| crystal | space group | functional | result |
|---|---|---|---|
| Cs2TlSbBr6 | P2_1/c | r2SCAN+rVV10 | m_e* 0.48 m_e |
| KOsCl6 (potassium osmium chloride) | R-3 | r2SCAN+rVV10 | occupation n_3p per K atom 6.0; K 3p-band center vs. VBM (occupied states) -12.05 eV; occupation n_5d per Os atom 5.8; Os 5d-band center vs. VBM (occupied states) -3.69 eV; occupation n_3p per Cl atom 5.3; Cl 3p-band center vs. VBM (occupied states) -2.13 eV |